Simulation summary

Formula & Theory & Remark & Result \\
\hline
zinc tin phosphide (110) covered by barium oxide (100), lattice match 2 & r2SCAN+rVV10 & - & interfacial work of separation 0.727 J m-2; shortest nearest-neighbour distance across the interface 2.00 Å; interface dipole -2.18 eV \\
beryllium carbide (111) covered by calcium (111) & r2SCAN+rVV10 & this method failed a lab check: work of separation & interfacial work of separation 0.471 J m-2 \\
P-3m1 BaMg2As2(0001) on P63/mmc MoTe2(0001) & r2SCAN+rVV10 & - & interfacial work of separation 0.390 J m-2; shortest nearest-neighbour distance across the interface 3.12 Å; interface dipole -0.0513 eV \\
I4/mcm TiSb2(101) on Pnma TiSi(001) & r2SCAN+rVV10 & - & interfacial work of separation 1.84 J m-2; shortest nearest-neighbour distance across the interface 2.54 Å; work function difference (film minus the substrate) 0.365 eV \\